First-principles data

acetylacetone (enol) adsorbed on bare TiN(111), ending in Ti, adsorbed as the whole molecule, 1.08 per square nanometre | vdW-DF2 (remark: at best metastable, as a reacted form is lower in r2SCAN+rVV10) | shortest bond length between an O atom of the adsorbate and an Ti atom of the surface: 2.10 Å